First-principles data

crystal & symmetry & system & method & remark & result \\
\hline
Ge6PbSe8 & R-3 & - & r2SCAN+rVV10 & - & D(E) averaged from about 0.4 eV below to about 0.4 eV above E$_{F}$ 0.359 states/eV per atom \\
ScInAl2N4 & Cmmm & - & DFT-r2SCAN & doubtful & electron effective mass m* 0.34 m₀ \\
ordered TiSe$_{1.5}$Te$_{0.5}$ & #187 & +2.4% uniaxial strain along [0001] & v2-sregTM & - & D(E) averaged from about 0.4 eV below to about 0.4 eV above E$_{F}$ 0.597 states/eV per atom \\
MnNi2 & Cm & - & DFT-PBEsol & - & V/N 11 Å3/atom \\